Simulation summary

r2SCAN predicts that a neutral N-site vacancy (VN) in ZrN (space group Fm3̄m, cubic) (remark: not checked against measurements) has an E_f (N₂ reference) of 3.48 eV. r2SCAN+rVV10 gives a free-standing (-111) film of 6 cation layers cut from monoclinic (P21/c) ZrO2 (bare) (remark: not checked against measurements) an average metal–oxygen bond distance for surface O bonded to 2 cations of 1.98 angstrom, a mean QTAIM charge of surface O with 2 nearest-neighbour cations of -1.21 e, an average metal–oxygen bond distance for surface O bonded to 3 cations of 2.15 angstrom, a mean QTAIM charge of surface O with 3 nearest-neighbour cations of -1.34 e, an average metal–oxygen bond distance for surface O bonded to 4 cations of 2.20 angstrom and a mean QTAIM charge of surface O with 4 nearest-neighbour cations of -1.36 e. LAK on r2SCAN geometries gives an O atom (neighbours Zn at 1.99 Å (which has 4 O), Zn at 2.02 Å (4 O), Zn at 2.07 Å (4 O), In at 2.11 Å (5 O); 2.87 Å from the defect) at an O vacancy (charge +1; the missing O was bonded to 4 In; nearest metals In at 1.9 Å, In at 2.2 Å, In at 2.7 Å, In at 2.7 Å and Zn at 3.1 Å) in amorphous indium-zinc oxide (1:1 In:Zn) (remark: a learned potential made the glass; it may ionize in a larger cell; this form is never the stable one in HSE06) a l = 0 component of the spin population in the atom's PAW augmentation sphere of 0.007 electrons and a p contribution to the atom's net spin in its projector augmented-wave (PAW) sphere of 0.061 electrons. ωB97X-D3(BJ) gives gaseous BiH3⁻ (doublet, anion of: bismuth trihydride) (remark: the ion is at best metastable) a shortest Bi–H bond length (central atom to ligand) of 1.786 angstrom, a max. central atom-ligand distance d(Bi-H) of 1.989 angstrom, a smallest ∠(H–Bi–H) of 86 ° and a largest ∠H–Bi–H of 132 °. HISS gives a substitutional nitrogen impurity (N_O) in amorphous In-Ga-Zn-O of composition In:Ga:Zn = 2:1:2 (at an O site originally bonded to Zn at 1.96 Å, In at 2.10 Å, In at 2.18 Å, In at 2.33 Å) (remark: a learned potential made the glass; not checked against measurements, and a related check on crystals missed; a single hole may be bound too weakly; one site in one model; may include the glass's own relaxation) a trap depth Ec − Et (0/-1) of 0.73 eV and a trap level Et − Ev (0/-1) of 2.56 eV. ωB97M-V/SMD//B3LYP-D4 with 12 explicit outer waters gives the aqueous half-reaction [MoOCl2(OH)(H2O)2] + e⁻ ⇌ [MoCl2(OH)3(H2O)]⁻ (remark: the method's mean absolute error on like measurements is 0.19 V) a standard half-cell reduction potential versus SHE of -0.18 V. r2SCAN+rVV10//rev-vdW-DF2 gives bond scission in cyclo[C(C(C)(CH₃))CHCHC(C)CHCH]* that forms cyclo[C(C(C)(CH₃))CHCC(C)CHCH]* and an adatom of H on Ru(101̄1) (remark: not checked against measurements) a ΔE of reaction with adsorbates at infinite separation of -0.04 eV. transition-state theory on HSE06-D3(BJ)//r2SCAN+rVV10 gives acetic acid adsorbed on a-SiO₂ slab with 4.1 surface OH per nm² (1.45 nm² cell) (remark: not checked against measurements; one patch of a glass that a learned potential made; the slab has a lower form) a molecular desorption activation energy from the local Arrhenius slope at 250 °C of 1.01 eV, a lg(k_des/s⁻¹), molecular desorption, T = 150 °C of 5.7, a lg(k_des/s⁻¹), molecular desorption, T = 250 °C of 8.0, a lg(k_des/s⁻¹), molecular desorption, T = 350 °C of 9.6 and a lg(k_des/s⁻¹), molecular desorption, T = 450 °C of 10.7. RPBE predicts that Ru at the Mo(001)/TiN(001) coincidence interface (one solute atom per 0.79 nm², matched at 8:9 surface cells, rotated by 45°, TiN strained by -0.7% and -0.7%) (remark: the same calculation in r2SCAN missed its lab check; an idealized interface, with no sites tried inside the TiN) has a Δ(2γ_int) per solute atom in the Rice-Wang model, solute on the TiN fracture surface (negative = embrittling) of 4.09 eV. RPBE//rev-vdW-DF2 gives the CoSi(310) surface (space group P2₁3, cubic) (outer planes as cut: Si/Co/Co/Si at depths of 0.0/0.1/0.2/0.3 Å) (remark: not checked against measurements) a WF of 4.62 eV. In experiments on CoSi (P213), the work function is 4.87 eV (polycrystal). LC-ωPBE-D3(BJ)/SMD//B3LYP-D4 predicts that aqueous Si–N hydrolysis (cluster: Si(CH₂SiH₃)(OH)₂-NHSiH₃, model for: SiCN, reagent: H2O, assisting species: H₃PO₄) (3 further explicit waters, etchant at 1 mol/L, associative path) (remark: this method missed its lab check; ωB97M-V's Si-N barriers are far below those from measured etch rates) has a largest free energy barrier at 25 °C measured from the reactants or any preceding minimum of 42.4 kJ mol⁻¹ and a log10 of the pseudo-first-order Eyring rate constant per bond in s⁻¹ at 25 °C and 1 mol/L etchant of 5.4. r2SCAN on r2SCAN+rVV10 geometries predicts that one Cl2 molecule in methyl-terminated OSG (SiCOH) with Me/Si ≈ 0.67 (Si₂₇C₁₈O₄₅H₅₄ cell) (at one cell's lowest site, centred 1.96 Å from the nearest atom of the undisturbed glass, closest contact Cl to H 2.74 Å) (remark: not checked against measurements; the glass is a bond-switching model; for the intact gas, which may also react with the glass) has a dissolution energy (referenced to the free gas, negative if favorable) of 0.03 eV. HSE06 (relaxed in HSE06) predicts that N on O's site in amorphous Ga2O3 (at an O site originally bonded to Ga at 1.84 Å, Ga at 1.84 Å, Ga at 1.91 Å) (remark: a learned potential made the glass; not checked against measurements, and a related check on crystals missed; one site in one model; may include the glass's own relaxation) has a trap depth Ec − Et (+1/0) of 2.41 eV, a trap depth Ec − Et (0/-1) of 1.59 eV, a trap level Et − Ev (+1/-1) of 1.64 eV, a trap level Et − Ev (+1/0) of 1.23 eV and a trap level Et − Ev (0/-1) of 2.05 eV. PBEsol on r2SCAN geometries predicts that Al on W's site in WSi2 (space group I4/mmm) (rich limits set by the pure elements or spontaneous vacancies, ignoring other compounds) (remark: not checked against measurements; may not be converged with the cell's size) has a solution energy of Al under W-rich conditions, relative to bulk Al of 3.24 eV and a solution energy of Al under Si-rich conditions, relative to bulk Al of 1.91 eV. PBEsol (partly with r2SCAN force constants) + T-matrix and Boltzmann transport predicts that a Ti substitutional on In (TiIn) in ZnInGaO₄ (space group R3m, rhombohedral) (ordered model, charge +1, no free-carrier scattering, 1e20 defects/cm³, averaged over directions) (remark: the same calculation in r2SCAN missed its lab check on dopants that give free carriers; the defect's scattering is probably a little low; the change in the bonds probably reaches beyond the atoms calculated; the real, disordered material conducts heat much less well) has a lattice thermal conductivity κL at 300 K for a boundary mean free path of 20 nm of 4.98 W m⁻¹ K⁻¹, a lattice thermal conductivity κL at 300 K for a boundary mean free path of 100 nm of 8.58 W m⁻¹ K⁻¹ and a lattice thermal conductivity κL at 300 K for a boundary mean free path of 1000 nm of 14.5 W m⁻¹ K⁻¹. DD-r2SCAN gives Sn on Si's site in Si2N2O (space group Cmc21) (net spin 1 μB at charge -1 and 0 μB at charge -2) (remark: one charge is never the lowest (negative U)) a trap level Et − Ev (-1/-2) of 5.46 eV and a trap depth Ec − Et (-1/-2) of 2.59 eV. transition-state theory on rev-vdW-DF2//r2SCAN+rVV10 predicts that Mo(CO)6 adsorbed on a full inhibitor layer of trimethylamine (bound by NMe3 → C3H8N* + ½ H2; 3.3 per nm²), less one molecule per cell, on clean Mo(110) (1.54 nm² cell) (remark: not checked against measurements; with estimated vibrations) has a lg(k_des/s⁻¹), molecular desorption, T = 150 °C of 12.8. r2SCAN+rVV10 predicts that one CH4 molecule in amorphous SiOCN (hydrogen content 11 at.%, cell composition Si₄₀O₄₀N₁₈C₁₀H₁₄) (at one cell's lowest site, centred 2.6 Å from the nearest atom of the undisturbed glass, closest contact H to H 2.35 Å) (remark: not checked against measurements; the glass is a bond-switching model) has a dissolution energy (referenced to the free gas, negative if favorable) of -0.37 eV and an E_sol(with ZPE) − E_sol(without ZPE) of 0.04 eV. scalar-relativistic LDA predicts that a neutral Al atom interacting with a neutral Sr atom in vacuum (lowest electronic state found, relative to the separate atoms) (remark: not checked against measurements) has an interatomic potential energy U(r) at r = 0.2 Å of 9308.4 eV, an interatomic potential energy U(r) at r = 0.25 Å of 5776.8 eV, an interatomic potential energy U(r) at r = 0.3 Å of 3760.2 eV, an interatomic potential energy U(r) at r = 0.35 Å of 2570.3 eV, an interatomic potential energy U(r) at r = 0.4 Å of 1837.4 eV and an interatomic potential energy U(r) at r = 0.45 Å of 1360.1 eV. transition-state theory on rev-vdW-DF2//r2SCAN+rVV10 predicts that the reaction HfCp(NMe2)3 → C11H22HfN3* + H* (by C-H scission; HfCp(NMe2)3 = (cyclopentadienyl)tris(dimethylamido)hafnium) at a full inhibitor layer of hexanethiol (bound by HexSH → C6H13S* + ½ H2; 6.1 per nm²) on clean W(110) (1.48 nm² cell, gas at 10 Pa) (remark: not checked against measurements; from a constrained structure, not a true saddle; other bonds change too; the inhibitors move aside, over an unknown barrier; with estimated vibrations) has a log10 of the forward rate constant from the adsorbed state (s⁻¹) at 250 °C of -106.8. r2SCAN with HSE06 band edges predicts that a Ca substitutional on Cu (CaCu) in cuprite Cu₂O (with the pure elements as reservoirs) (remark: not converged with the cell's size; not checked against measurements) has a formation energy ΔEf with the Fermi level at the center of the bandgap of -3.01 eV and an energetically most favorable charge state, Fermi level halfway between VBM and CBM of 1 e. HSE06 predicts that an N dangling bond (back-bonded to two Si atoms) with added F near the Si₄O₅N₂/Si(001) interface (3.7 Å into the amorphous Si4O5N2 from interface 2) (remark: one site in one model; the site was built around H, so may be tight; a lower structure may be missing; not checked against measurements) has a defect passivation energy with chemical potentials set by F₂ molecules (Fermi energy at Si midgap, negative if exothermic) of -1.44 eV and a ΔE_pass (from HF, 1/2 H₂ released, EF at Si midgap, negative if exothermic) of 1.47 eV. RPBE//r2SCAN+rVV10 gives the etch step *NbO + *Cl → NbOCl(g) (the Nb is an adatom, and takes Cl from the terrace) on Nb(110) with 0.8 Cl per nm² on its terrace (1.23 nm² cell) (remark: not checked against measurements; the open-shell product is less sure) a desorption energy of the product molecule of 3.87 eV and a product desorption energy from the most stable adsorption geometry found of 4.21 eV. LAK ΔSCF on r2SCAN geometries predicts that an O atom (neighbours Ga at 1.81 Å (which has 4 O), In at 2.06 Å (6 O), In at 2.30 Å (6 O); 2.9 Å from the defect) at an O vacancy (charge 0; the missing O was bonded to 1 In and 2 Ga; nearest metals Ga at 1.6 Å, In at 2.2 Å, Ga at 3.1 Å, Ga at 3.7 Å and In at 3.8 Å) in amorphous indium-gallium oxide (1:1 In:Ga) (remark: not checked against measurements; a learned potential made the glass) has an O 1s core-level binding energy shift relative to the O average in the defect-free film of 0.09 eV. r2SCAN predicts that a free-standing 1.17 nm thick (010) film of NiSi (space group Pnma) (7 atomic layers, with 3.5 N atoms/nm² adsorbed in an ordered layer on the top face, 300 K, current along [100]) (remark: not checked against measurements) has a ballistic electrical conductance per unit width with a rigid -0.2 eV shift of the Fermi level of 6.88 G₀/nm, a ballistic electrical conductance per unit width with a rigid -0.1 eV shift of the Fermi level of 6.84 G₀/nm, a ballistic electrical conductance per unit width with a rigid +0.1 eV shift of the Fermi level of 7.34 G₀/nm and a ballistic electrical conductance per unit width with a rigid +0.2 eV shift of the Fermi level of 7.69 G₀/nm. PBEsol predicts that Hf₀.₅Zr₀.₅O₂ in space group Pca2₁ (No. 29) ((111) film at -1% biaxial strain, one quasi-random Hf16Zr16O64 cell, uniform polarization reversal with the polar and spacer layers swapping roles) (remark: the same calculation in r2SCAN+rVV10 missed its lab check; real films switch at far lower fields) has an Ec,int from the path's maximum slope, forward direction of 14.0 MV/cm and an intrinsic Ec from the steepest slope of the path (backward) of 13.4 MV/cm. LAK on r2SCAN geometries predicts that a Zn atom (bonded to 4 O; 3.76 Å from the defect) at an O vacancy (charge +2; the missing O was bonded to 2 In and 1 Ga; nearest metals In at 2.0 Å, In at 2.2 Å, Ga at 2.3 Å, In at 3.6 Å and Zn at 3.8 Å) in amorphous In-Ga-Zn oxide (In:Ga:Zn = 10:1:1) (remark: such values missed their lab check; a learned potential made the glass; includes a lasting rearrangement of the glass) has a ⁶⁷Zn quadrupolar coupling constant C_Q of 27.1 MHz. r2SCAN+rVV10 on r2SCAN geometries predicts that an extra Ru atom in porous organosilicate glass (SiCOH) with two methyl groups to three Si (charge 0, mean over cells) (remark: not checked against measurements; the glass is a bond-switching model; charge or spin leaves the guest in some cells; an electronic state is unsure; a lower path may be missing; a saddle is unconfirmed) has a ΔE‡ for 10 Å migration from the lowest-energy site of 3.79 eV. HSE06 gives a Cu substitutional on Al (CuAl) in corundum (Al₂O₃) (charge -2, Cu relaxed off the site) a distance r(Cu–O) to the 3 nearest O atoms adjacent to Cu or to its site before relaxation of 1.93 angstrom, a k_stretch(Cu–O) for the 3 nearest O neighbouring Cu or its starting site of 8.3 eV/Å², a d(Cu–O) for the 4th–6th nearest O atoms among those neighbouring Cu or its original site of 2.49 angstrom and a k_stretch(Cu–O) for the 4th–6th closest O to Cu among those adjacent to it or to its initial site of 0.6 eV/Å². HSE06 on r2SCAN geometries gives InAs (F-43m) with Si on 3.7% of the As sites (6.6×10²⁰ cm⁻³) (periodic array of neutral dopants, at the undoped r2SCAN+rVV10 lattice, no spin-orbit coupling) (remark: this method missed its lab check) a computed shift in band-gap energy when the undoped host is given as many holes, balanced by a uniform negative background charge of -0.012 eV, a blue shift of the absorption edge of the undoped host at the same hole concentration in jellium of 0.408 eV, an optical effective mass for the same hole doping modelled by a uniform neutralising background instead of dopants of 0.455 m0 and an unscreened plasma frequency ħω_p (undoped host, same hole density, compensating jellium) of 1.41 eV. r2SCAN gives an extra Sb atom in porous organosilicate glass (SiCOH) with two methyl groups to three Si (charge +1, Fermi level at mid-gap, mean over cells' lowest sites) (remark: not checked against measurements; the glass is a bond-switching model) a solution energy referenced to bulk Sb of 2.91 eV and a solution energy relative to a free Sb atom of 0.37 eV. HSE06 ΔSCF on r2SCAN geometries gives a hydroxyl's O at interstitial H (charge -1; with two electrons trapped on metals) in amorphous indium-zinc oxide (2:1 In:Zn) (remark: a learned potential made the glass; most sites may ionize in a larger cell; some sites aren't minima in HSE06; most sites include a lasting rearrangement of the glass; most sites are probably less stable than at charge +1) an O 1s binding energy shift scatter (1σ, 8 sites) of 0.32 eV.